gas-phase reaction Ru(C2H5)Cp(CO)2 + HOSiH2OSiH2OH → Ru(OSiH2OSiH2OH)Cp(CO)2 + C2H6, second reactant: a molecular model of a pair of neighbouring silanols; surface modeled: silica by ωB97X-D3(BJ) => distance between the Ru and C atoms of the reacting bond in the first reactant 2.13 Å, Mayer bond index for the Ru-C bond that reacts in the first reactant 0.91, net charge on the Ru atom in reactant 1 by Hirshfeld partitioning 0.33 e, H–O interatomic distance for the bond undergoing reaction in the second reactant 0.97 Å, Mayer bond order in reactant 2 of the H–O bond involved in the reaction 0.93
[PtCl(OH)4(H2O)]⁻ anion in water, octahedral, singlet by B3LYP-D4/C-PCM with 12 explicit outer waters => Pt–Cl bond length (avg.) 2.353 Å, ⟨r(Pt–OOH)⟩ 2.016 Å, d_avg(Pt–OH₂) 2.088 Å, no. of H-bonds donated to outer H₂O 4, number of solute–outer water hydrogen bonds with the solute as acceptor 9
the gas-phase reaction Zn(N(CH3)2)(C2H5) → ZnH(N(CH3)2) + C2H4 by r²SCAN-D4//PBE0-D3(BJ) (remark: the same calculation in ωB97M-V missed its lab check on main-group barriers) => ΔH‡_298 (single step) 184.6 kJ/mol
F_i at the Σ3 (111)[1-10] STGB in CsCl-type IrAl, most stable site, one solute atom per 0.62 nm² by r²SCAN => nearest Al neighbor distance of the F solute 1.78 Å, nearest Ir neighbor distance of the F solute 2.31 Å, Bader charge of the F solute -0.90 e, Voronoi volume of the F solute 13.1 Å3
hexafluorobutadiene adsorbed on α-quartz SiO2(0001) with 9.7 geminal silanols per nm², coverage 0.70 per nm², intact by r²SCAN+rVV10 => total Bader charge summed over the adsorbate atoms, net of nuclear charge -0.02 e, vacuum energy level shift on adsorption 0.04 eV
amorphous In-Ga-Zn oxide (In:Ga:Zn = 1:3:2), O atom (bonded to 2 Ga and 1 Zn at 1.81 to 1.97 Å), defect-free, quenched sample 7 by HSE06 on r²SCAN geometries (remark: such values missed their lab check; a learned potential made the glass) => ¹⁷O NMR quadrupolar coupling parameter C_Q 5.93 MHz
polar o-Hf0.5Zr0.5O2 co-doped on the cation sublattice with La (12.5%) and W (6.25%), stress-free, one quasi-random Hf13Zr13La4W2O64 cell, single domain, axis 1 the long one and 3 along the polarization as counted from fluorite by GGA-PBEsol (remark: not checked against measurements) => piezoelectric strain constant d33 -4.2 pm/V, piezoelectric strain constant d31 -5.8 pm/V, piezoelectric strain constant d32 0.5 pm/V, piezoelectric strain constant d15 -3.7 pm/V, piezoelectric strain constant d24 8.5 pm/V, substrate-clamped piezoelectric response d33,f along c -5.65 pm/V
the gas-phase dissociative ionization e⁻ + SiMe3(CH2tBu) → SiMe2(CH2tBu) + CH3⁺ + 2 e⁻ by ωB97M-V//ωB97X-D3(BJ) (remark: not checked against measurements) => thermochemical onset at 0 K 13.71 eV
Cl at the coincidence-site interface formed by Cu(111) and wurtzite-type AlN(000-1) with N termination, one solute atom per 0.72 nm², matched at 13:9 surface cells, rotated by 13.9°, AlN strained by -2.2% and -2.2% by r²SCAN (remark: this method missed its lab check; an idealized interface, with no sites tried inside the AlN; the fracture surfaces are metastable; the conductor would break within itself first) => Rice-Wang strengthening energy per solute atom (positive = strengthening, negative = embrittling), solute remaining on the Cu surface -2.69 eV, Δ(2γ_int), solute on the Cu fracture surface -0.60 J m-2
cyclo-CH2CH2CH2CH2CH2CH2 adsorption structure on Rh(211) by rev-vdW-DF2 (remark: this method missed its lab check) => Ead (negative = bound) -0.79 eV, formation energy (reference species: CH4(g), H2(g)) 3.03 eV
subsurface interstitial O under the Si-terminated TaSi2(10-12) surface, 1.0 O atoms/nm², most stable site 2.15 to 4.3 Å deep by RPBE on rescaled rev-vdW-DF2 geometries (remark: the same calculation in rev-vdW-DF2 missed its lab check on pure metals) => energy change on absorbing O from H2O(g) and releasing H2(g) (negative if energetically favourable) 2.11 eV, energy with respect to surface-adsorbed O 3.20 eV
cobalt interstitial in hydrogenated silicon nitride glass (SiN:H), 20 at.% hydrogen, charge -1, Fermi level at mid-gap, mean over cells' lowest sites by r²SCAN (remark: not checked against measurements; the glass is a bond-switching model) => dissolution energy relative to bulk Co 1.67 eV, solution energy with a gas-phase Co atom as reference -2.96 eV
CHCHCHCC* → CHCHCC* + CH* on Cu(111) by r²SCAN+rVV10//rev-vdW-DF2 (remark: the same calculation in rev-vdW-DF2 missed its lab check) => transition-state energy relative to the adsorbed reactant 1.65 eV
gas-phase electron-impact dissociative ionization HfOBr + e⁻ → Br⁺ + HfO + 2e⁻ by PBE0-D3(BJ)//ωB97X-D3(BJ) (remark: not checked against measurements) => thermochemical onset at 0 K 15.52 eV
isolated neutral H–Zn diatomic system, lowest electronic state found, relative to the separate atoms by scalar-relativistic PBE0 (remark: not checked against measurements) => pair interaction energy at an interatomic distance of 0.05 Å 5920.5 eV, pair interaction energy at an interatomic distance of 0.07 Å 3725.3 eV, pair interaction energy at an interatomic distance of 0.1 Å 2193.6 eV, pair interaction energy at an interatomic distance of 0.125 Å 1540.0 eV, pair interaction energy at an interatomic distance of 0.15 Å 1132.4 eV, pair interaction energy at an interatomic distance of 0.2 Å 660.1 eV
GaFCl2⁻(g) → GaCl2(g) + F⁻(g) by ωB97M-V//ωB97X-D3(BJ) (remark: not checked against measurements) => 0 K dissociation energy 3.70 eV
polar orthorhombic (space group No. 29) HfO2 co-substituted with Y (3.12% of cation sites) and Gd (3.12% of cation sites) plus compensating O-site vacancies (1.56% of O sites), stress-free, one quasi-random Hf30YGdO63 cell by LDA (remark: not checked against measurements) => lattice constant a 5.197 Å, unit-cell edge b 4.993 Å, lattice constant c 5.027 Å
α-GeSe [Pnma], Ru interstitial by DD-RSH-CAM (remark: a lower state may be missing; a charge may not be stable; this method missed its lab check on levels) => zero-phonon line (ZPL) for electron capture at q = +1 0.68 eV, lattice reorganization energy λ (e⁻ capture, initial q = +1) 0.24 eV, mean phonon energy of the q → q − 1 electron-capture transition with q = +1 19 meV, lower-bound Huang-Rhys factor for capture of an electron by the defect with charge +1 12.2, classical electron capture barrier for charge state +1 0.21 eV, free-to-bound emission peak (radiative electron capture, initial q = +1) 0.44 eV
Ru(10-15) with an adsorbed Me-amd layer, 1.35 nm² cell, Me-amd: N,N'-dimethylacetamidinate by RPBE//rev-vdW-DF2 (remark: not checked against measurements; a forced packing, past saturation) => average formation energy per adsorbate at a coverage of 4.4 nm⁻², relative to gas-phase CH4, NH3 and H2 6.24 eV, average formation energy per adsorbate at a coverage of 5.2 nm⁻², relative to gas-phase CH4, NH3 and H2 7.14 eV
amorphous In-Ga-Zn oxide (In:Ga:Zn = 10:1:1), O atom (bonded to 4 In; 3.92 Å from the defect) at interstitial H (charge -1; as a hydroxyl; nearest metals In at 2.4 Å, In at 2.5 Å, In at 2.6 Å, In at 2.7 Å and In at 2.9 Å) by LAK on r²SCAN geometries (remark: such values missed their lab check; a learned potential made the glass; the structure isn't a minimum in HSE06; it may ionize in a larger cell; metals trap two of the electrons, and in HSE06 such forms are almost never as stable as charge +1; includes a lasting rearrangement of the glass) => ¹⁷O NMR quadrupolar coupling parameter C_Q 0.96 MHz
amorphous porous organosilicate (SiCOH) with a 2:3 molar ratio of methyl groups to silicon (Si27C18O45H54 structural model), one HCl molecule by r²SCAN+rVV10 (remark: not checked against measurements; the glass is a bond-switching model) => median lowest-site insertion energy E_ins (5 cells, free-gas reference, negative = bound) -0.43 eV, energy of solution from the free gas into the most stable site, zero-point energy included (negative if bound, median of 5 simulation cells) -0.38 eV
wurtzite Al0.83Sc0.17N with In on 12.5% of the cation sites, stress-free, one quasi-random Al34Sc8In6N48 cell, lowest unconstrained path found for polarization reversal in 48 formula units by HSE06 on r²SCAN+rVV10 geometries => calculated Eg (at the transition state) 3.85 eV
the third intermediate in the aqueous cleavage of the Ge-O bond of GeF3-OSiH3 (a cluster model of SiGe's oxide) by HF, 3 further explicit waters, etchant at 1 mol/L, associative path; at this point: adduct by B3LYP-D4/C-PCM => length of the Ge–O bond to the leaving group 1.964 Å
reaction Mo(N(CH3)2)(NH)* → Mo(N(CH3)2)* + NH* on Mo/N-terminated β-Mo2N(001) by r²SCAN+rVV10//rev-vdW-DF2 (remark: the same calculation in rev-vdW-DF2 missed its lab check) => transition-state energy relative to the adsorbed reactant 1.52 eV
aqueous [Ga(C6H5O7)(H2O)3], octahedral, singlet, ligand bound by 1 alcohol O and 2 carboxyl O, protonated at carboxyl O; ligand, in any protonation state: citrate by B3LYP-D4/C-PCM with 12 explicit outer waters => mean bond length from Ga to the ligand's alcohol O 1.927 Å, mean gallium–carboxyl oxygen bond length 2.001 Å, d_avg(Ga–OH₂) 2.005 Å, no. of H-bonds donated to outer H₂O 6, number of solute–outer water hydrogen bonds with the solute as acceptor 5
Mg at the Al Σ11 (113) symmetric tilt GB with [1-10] tilt axis (fcc), most stable site, one solute atom per 0.93 nm² by r²SCAN => nearest Al neighbor distance of the Mg solute 2.88 Å, Bader charge of the Mg solute 1.54 e, Voronoi volume of the Mg solute 17.6 Å3
Cu substituting for one Ir atom 0.7 Å beneath the stepped Ir(211) surface by r²SCAN+rVV10 on rescaled rev-vdW-DF2 geometries (remark: the same calculation in rev-vdW-DF2 missed its lab check on pure metals) => substitution energy of Cu for Ir relative to bulk Cu and bulk Ir 0.02 eV, impurity segregation energy, E(this site) − E(same site type 4.6 Å deep) -0.51 eV
tetragonal (P42/nmc) HfO2 with Gd on 6.25% of the cation sites, Sc on 6.25% of the cation sites and compensating vacancies on 3.12% of the O sites, stress-free, one quasi-random Hf28Gd2Sc2O62 cell by r²SCAN+rVV10 (remark: this method missed its lab check; the tetragonal cell is distorted, and is tetragonal only on average) => energy relative to the polar o-phase (Pca2_1) -9.5 meV per formula unit
gas-phase reaction SeFCl → SeCl + F by a collision-limit estimate on ωB97M(2)//PBE0-D3(BJ) (remark: not checked against measurements) => log₁₀ of the upper-bound high-pressure-limit rate coefficient in s⁻¹ at 200 °C -20.3, log₁₀ of the upper-bound high-pressure-limit rate coefficient in s⁻¹ at 300 °C -13.9, log₁₀ of the upper-bound high-pressure-limit rate coefficient in s⁻¹ at 400 °C -9.5
the aqueous cleavage of the Ge-Si bond of Ge(SiH3)F2-SiH3 (a cluster model of SiGe) by OH⁻, 3 further explicit waters, etchant at 1 mol/L, associative path by ωB97M-V/SMD//B3LYP-D4 (remark: this method missed its lab check; no saddle was found, so a constrained structure stands in for it) => G_rel of the 1st TS (forming Ge–O bond, 25 °C, zero at separated reactants) 28.1 kJ/mol
InGaZnO4 in a low-density amorphous state at 5.24 g/cm³, O atom (bonded to 1 Ga and 2 Zn; 2.67 Å from the defect) at an O vacancy (charge 0; the missing O was bonded to 1 In and 3 Zn; nearest metals Zn at 1.8 Å, In at 1.9 Å, Zn at 2.3 Å and Zn at 2.7 Å) by r²SCAN (remark: such values missed their lab check; a learned potential made the glass) => ¹⁷O NMR quadrupolar coupling parameter C_Q 5.29 MHz, electric field gradient asymmetry parameter 0.72
tetragonal (P42/nmc) HfO2 with Ti on 3.12% of the cation sites, stress-free, one quasi-random Hf31TiO64 cell by LDA (remark: the same calculation in r2SCAN+rVV10 missed its lab check; functionals disagree widely) => mean static relative permittivity at constant strain 54.5, smallest principal component of the clamped static dielectric tensor 18.9, median principal value of the static relative permittivity tensor, constant strain 71.4, largest principal static relative permittivity ε^S 73.3